Simulation summary

According to GGA-PBEsol, tetragonal NbW8(100) (I4/mmm) (4.8 Å film) has a density of electronic states g(E) within roughly 0.2 eV on either side of the Fermi level of 1.607 states/eV per atom.

According to r²SCAN, trigonal Mg2Y3In(11-20) (P-3m1) (10.6 Å film) has a density of electronic states g(E) within roughly 0.2 eV on either side of the Fermi level of 1.079 states/eV per atom.

At the r2SCAN+SOC level, cubic MgPd2Cu(110) (Fm-3m) (6.4 Å film) shows a density of electronic states g(E) within roughly 0.2 eV on either side of the Fermi level of 0.305 states/eV per atom.

According to r²SCAN, the (10-10) surface of Ti5Si (R32) (5.7 Å film) has a density of electronic states g(E) within roughly 0.2 eV on either side of the Fermi level of 1.237 states/eV per atom.

At the SG4 level, tetragonal ordered In0.5Al0.5Se (I4/mcm) shows a density of electronic states g(E) within roughly 0.2 eV on either side of the Fermi level of 0.083 states/eV per atom, a Hill shear modulus of 24.58 GPa, an E_VRH of 60.11 GPa, an elastic constant C11 of 65.54 GPa, an elastic constant C12 of 24.20 GPa and an elastic constant C13 of 12.83 GPa.

At the LDA level, UCuGa (P63/mmc) shows a density of electronic states g(E) within roughly 0.2 eV on either side of the Fermi level of 1.449 states/eV per atom, a spin polarization near E_F of 29.38 % and a largest local spin magnetic moment μ_spin of 1.665 Bohr magnetons.

According to r²SCAN, trigonal VWAl(11-20) (P3m1) (4.3 Å film) has a density of electronic states g(E) within roughly 0.2 eV on either side of the Fermi level of 0.812 states/eV per atom.

According to GGA-PBEsol, trigonal Ru2CoAg (P3m1) has a density of electronic states g(E) within roughly 0.2 eV on either side of the Fermi level of 0.880 states/eV per atom, an average electron speed at the Fermi level of 3.833 10⁵ m/s, a spin polarization near E_F of -1.01 %, a Hill shear modulus of 97.62 GPa, an E_VRH of 255.6 GPa and an elastic constant C11 of 424.8 GPa.

At the r2SCAN+rVV10 level, orthorhombic CaNiGa2(001) (Cmcm) (6.9 Å film) (remark: doubtful) shows a density of electronic states g(E) within roughly 0.2 eV on either side of the Fermi level of 0.459 states/eV per atom.

At the HSE level, the (110) surface of Mg4La5Al (P4/mmm) (5.5 Å film) shows a density of electronic states g(E) within roughly 0.2 eV on either side of the Fermi level of 1.068 states/eV per atom.

According to r²SCAN, tetragonal V4GaGe(110) (P4/mmm) (8.9 Å film) has a density of electronic states g(E) within roughly 0.2 eV on either side of the Fermi level of 0.578 states/eV per atom, a spin polarization near E_F of -2.94 % and a largest local spin magnetic moment μ_spin of 1.506 Bohr magnetons.

At the r²SCAN level, the (110) surface of Co3GaAl2 (P4/mmm) (6.0 Å film) shows a density of electronic states g(E) within roughly 0.2 eV on either side of the Fermi level of 0.783 states/eV per atom.